Calculations on Mohr's salt ((NH4)2Fe(SO4)2·6H2O) with r2SCAN+U+rVV10 yield an E_f of -1.1 eV/atom. Experimentally, it has a formation enthalpy of -3922 kJ/mol for Fe(NH4)2(SO4)2(H2O)6 (monoclinic).

With r2SCAN meta-GGA, we obtain for MgTa2Rh3Sb3 [#9] an E_f of -0.7 eV/atom.

Calculations on CrPd2Au6 [#12] with r2SCAN meta-GGA yield an E_f of -0.1 eV/atom.

Calculations on Ni8In2Se [P4/mmm] with r2SCAN meta-GGA yield an E_f of -0.1 eV/atom.

Calculations on beta-CoAl with r2SCAN meta-GGA yield an E_f of -0.5 eV/atom. In the lab, it shows a formation enthalpy of -110.5 kJ/mol (cubic, 298 K).

With r2SCAN meta-GGA, we obtain for Y5MgZn6 [#71] an E_f of -0.4 eV/atom.

Calculations on W2Rh3Zn [#123] with r2SCAN meta-GGA yield an E_f of -0.3 eV/atom.

With r2SCAN meta-GGA, we obtain for GeB2S4 [#66] an E_f of -0.3 eV/atom.

Calculations on CaIrF6·2H2O [P21/c] with r2SCAN meta-GGA yield an E_f of -2.0 eV/atom.

With r2SCAN meta-GGA, we obtain for ordered LiBr0.75Cl0.25 [#31] an E_f of -1.8 eV/atom.

Calculations on La2PdSn3 [#25] with r2SCAN meta-GGA yield an E_f of -0.8 eV/atom.

With r2SCAN+rVV10, we obtain for PbYb2Se4 [#62] an E_f of -1.5 eV/atom.

With r2SCAN meta-GGA, we obtain for Mg3Ag2Al [#227] an E_f of -0.2 eV/atom.

Calculations on CrHPO3·2H2O [P212121] with r2SCAN+U yield an E_f of -1.5 eV/atom.

Calculations on C2H24Co2N22O8 [P-1] with r2SCAN+rVV10 yield an E_f of -0.3 eV/atom.

Calculations on CuMgMn3O8 [#8] with r2SCAN+U yield an E_f of -1.8 eV/atom.

Calculations on Hf3Si [#139] with r2SCAN meta-GGA yield an E_f of -0.3 eV/atom.

With r2SCAN meta-GGA, we obtain for Sc3Rh4As4 [#71] an E_f of -1.1 eV/atom.

Calculations on Ca2AgIn8 [#123] with r2SCAN meta-GGA yield an E_f of -0.3 eV/atom.

Calculations on In3SnBr5 [#19] with r2SCAN+rVV10 yield an E_f of -0.8 eV/atom.

With r2SCAN meta-GGA, we obtain for CaMoRuP2 [#119] an E_f of -0.8 eV/atom.

Calculations on AcMg6In2 [#123] with r2SCAN meta-GGA yield an E_f of -0.2 eV/atom.

Calculations on Cr2UVO8 [#65] with r2SCAN+U yield an E_f of -2.6 eV/atom.

With r2SCAN meta-GGA, we obtain for U2Mn3Si5 [#128] an E_f of -0.4 eV/atom.

Calculations on ZnCrF5 [#15] with r2SCAN+U yield an E_f of -2.8 eV/atom.

With r2SCAN+rVV10, we obtain for C15H15MnN4O5 [#2] an E_f of -0.3 eV/atom.

With r2SCAN meta-GGA, we obtain for Ba3Ge2Si2 [C2/m] an E_f of -0.5 eV/atom.

With r2SCAN+rVV10, we obtain for ordered Ga0.25Al0.75Sb [#215] an E_f of -0.2 eV/atom.

With r2SCAN+rVV10, we obtain for ordered Rb0.5K0.5InTe2 [#97] an E_f of -0.9 eV/atom.

Calculations on Nb8Sn2Ge [#12] with r2SCAN meta-GGA yield an E_f of -0.2 eV/atom.

Calculations on Mn3O2F4 [#5] with r2SCAN+U yield an E_f of -2.5 eV/atom.

Calculations on Sc12Co6Ga [Im-3] with r2SCAN meta-GGA yield an E_f of -0.2 eV/atom.